First-principles data

Formula  Space group  Theory  Density [g cm⁻³]  Cohesive energy [eV per atom]  Density of states at the Fermi energy [per eV per atom]
orthorhombic ScCoSn  Pnma  DFT-r2SCAN  6.65  4.46  0.318